[LDA] monoclinic Nb4TaHfB8 in C2/m, #12 (remark: doubtful: it includes the strain energy of another functional's geometry): enthalpy of mixing ΔH_mix from the Immm end members HfNb2B4 and TaNb2B4 = -3.401 meV per atom